DFT results

When Hg substituting for Cu (site 1 of 2) in Cu3AsS4 (I-42m) (1 in 15) is calculated with DFT (PBEsol), the density of states within about 0.4 eV of the Fermi energy is 0.278 states/eV per atom.
When Sn₈Si₄Ge₁₁N (#38) is calculated with DFT (PBEsol), the density of states within about 0.4 eV of the Fermi energy is 0.235 states/eV per atom.
When a N-for-C substitution (next to 3 Si and 1 Ti) in NbTi₂SiC₄ (#156) (1/16 substitution) is calculated with r2SCAN+SOC, the density of states within about 0.4 eV of the Fermi energy is 0.361 states/eV per atom.
When a Cd-for-In substitution in Ta₃In (#223) (1/8 substitution) is calculated with SG4, the density of states within about 0.4 eV of the Fermi energy is 1.223 states/eV per atom.